Calculated properties

- Ti4InGeN2 (P-6m2), S substituting for N, 1 in 8: PBEsol electronic density of states near the Fermi level (within about 0.4 eV) 0.591 states/eV per atom
- TaMo₃S₄Se₄ (No. 1), As_Se defect (site 3 of 4), 1 out of 8: LDA electronic density of states near the Fermi level (within about 0.4 eV) 0.441 states/eV per atom
- gupeiite (Fe₃Si), Mn_Fe defect (next to 4 Fe and 4 Si), 8.33% Mn doping: PBEsol (remark: doubtful) electronic density of states near the Fermi level (within about 0.4 eV) 0.902 states/eV per atom, spin polarization near the Fermi level 33.60 %, total spin magnetic moment of the cell 15.27 Bohr magnetons, maximum spin magnetic moment on a single atom 2.411 Bohr magnetons
- Ti₂IrAl₃ (No. 194), Ag_Ir defect, 1 out of 6: HISS electronic density of states near the Fermi level (within about 0.4 eV) 0.284 states/eV per atom, spin polarization near the Fermi level 22.03 %, maximum spin magnetic moment on a single atom 1.247 Bohr magnetons
- HfZrCS (P63mc): PBEsol electronic density of states near the Fermi level (within about 0.4 eV) 0.210 states/eV per atom
- Sr₈Sb₅S (No. 82), neutral Srᵢ defect, simulation box of 28 atoms: r2SCAN electronic density of states near the Fermi level (within about 0.4 eV) 0.003 states/eV per atom
- ZrTaIr6 (P4/mmm), neutral Zr-on-Ta antisite, 32-atom cell: r2SCAN+SOC electronic density of states near the Fermi level (within about 0.4 eV) 0.561 states/eV per atom
- Pd2AgZn (Fm-3m): LDA (VWN) electronic density of states near the Fermi level (within about 0.4 eV) 0.237 states/eV per atom
- ordered Hf₀.₅Ti₀.₅Ga (No. 123): SCAN+rVV10 electronic density of states near the Fermi level (within about 0.4 eV) 0.614 states/eV per atom
- MoIr₂ (No. 141): HLE17 electronic density of states near the Fermi level (within about 0.4 eV) 0.782 states/eV per atom
- Hf6RuIn2 (P-62m): r2SCAN electronic density of states near the Fermi level (within about 0.4 eV) 0.941 states/eV per atom
- TiAgAl₂ (No. 119): r2SCAN electronic density of states near the Fermi level (within about 0.4 eV) 0.748 states/eV per atom
- Au₃Ag₇Sn (No. 156), neutral Au_Ag defect (next to 7 Ag, 2 Au and 2 Sn), simulation box of 33 atoms: optB88-vdW electronic density of states near the Fermi level (within about 0.4 eV) 0.291 states/eV per atom
- TaW₃S₂Se₆ (No. 25), neutral v_Se defect (site 1 of 3), simulation box of 24 atoms: HSE06 electronic density of states near the Fermi level (within about 0.4 eV) 0.288 states/eV per atom
- Sc₂BiO (No. 129): r2SCAN electronic density of states near the Fermi level (within about 0.4 eV) 0.443 states/eV per atom
- Hf2TaS2Se4 (P3m1), neutral Se vacancy (site 4 of 4), 36-atom cell: HSE06+D3(BJ) electronic density of states near the Fermi level (within about 0.4 eV) 0.106 states/eV per atom
- IrAl₃ (No. 194), Ta_Ir defect, 12.5% Ta doping: SG4 electronic density of states near the Fermi level (within about 0.4 eV) 0.223 states/eV per atom
- MgZr₂Pt (No. 99), neutral Pt_Mg defect, simulation box of 32 atoms: HSE06 electronic density of states near the Fermi level (within about 0.4 eV) 0.427 states/eV per atom
- HfPtAl (No. 190): HSE06 electronic density of states near the Fermi level (within about 0.4 eV) 0.293 states/eV per atom
- Sc₄BBr₃Cl₂ (No. 2), Se_Br defect (site 1 of 2), 1 out of 9: r2SCAN+SOC electronic density of states near the Fermi level (within about 0.4 eV) 0.370 states/eV per atom
- HfTa2Pt2S10 (P-1): rVV10 electronic density of states near the Fermi level (within about 0.4 eV) 0.316 states/eV per atom
- La₃InO (No. 166): r2SCAN electronic density of states near the Fermi level (within about 0.4 eV) 0.678 states/eV per atom
- Nb3W5 (Im-3m), neutral W vacancy (next to 6 Nb and 2 W), 32-atom cell: PBEsol electronic density of states near the Fermi level (within about 0.4 eV) 0.637 states/eV per atom
- AlSnS2 (R-3m): r2SCAN+SOC electronic density of states near the Fermi level (within about 0.4 eV) 0.178 states/eV per atom
- LaPtAs (No. 194), Pb_As defect, 1 out of 12: OFR2 electronic density of states near the Fermi level (within about 0.4 eV) 0.306 states/eV per atom
- Ta₇Mo (No. 47), W_Ta defect (site 4 of 5), 1 out of 28: BEEF-vdW electronic density of states near the Fermi level (within about 0.4 eV) 1.144 states/eV per atom
- Ti₂As (No. 62): r2SCAN electronic density of states near the Fermi level (within about 0.4 eV) 0.770 states/eV per atom
- A15 V3Si (Pm-3n), Cr substituting for V, 16.7% Cr: PBEsol electronic density of states near the Fermi level (within about 0.4 eV) 1.115 states/eV per atom
- Pd9Ni2Te (P4/mmm), Mn substituting for Pd (site 2 of 4), 1 in 18: PBEsol electronic density of states near the Fermi level (within about 0.4 eV) 1.202 states/eV per atom, spin polarization near the Fermi level -19.92 %, total spin magnetic moment of the cell 8.325 Bohr magnetons, maximum spin magnetic moment on a single atom 3.745 Bohr magnetons
- AuCu₅Ga₂ (No. 139), neutral Au_Ga defect, simulation box of 32 atoms: HISS electronic density of states near the Fermi level (within about 0.4 eV) 0.223 states/eV per atom
- La₂AgSi₃ (No. 69): optB88-vdW electronic density of states near the Fermi level (within about 0.4 eV) 0.430 states/eV per atom
- Ti4TaNb3C8 (C2/m), neutral Ti vacancy (site 2 of 2), 48-atom cell: r2SCAN electronic density of states near the Fermi level (within about 0.4 eV) 0.262 states/eV per atom